| formula | case | functional | remark | ΔG of TS2 vs. separated reactants (Si–Ge cleavage, 25 °C) [kJ mol⁻¹] |
|---|---|---|---|---|
| the aqueous cleavage of the Si-Ge bond of SiH(OH)2-GeH3 (a cluster model of SiGe) by F⁻ | 3 further explicit waters, etchant at 1 mol/L, associative path | DLPNO-CCSD(T)/CBS//B3LYP-D4 plus ωB97M-V/SMD solvation | this method missed its lab check; in ωB97M-V/SMD it lies below a neighboring minimum, so is no barrier from that side | 26.4 |
| wet-etch step in which aqueous OH⁻ breaks the Si-Ge bond of the SiGe cluster model SiH3-GeH3 | associative pathway, 3 additional explicit waters, etchant concentration 1 mol/L | ωB97M-V/C-PCM//B3LYP-D4 | this method missed its lab check; no saddle was found, so a constrained structure stands in for it; in ωB97M-V/SMD it lies below a neighboring minimum, so is no barrier from that side | 14.3 |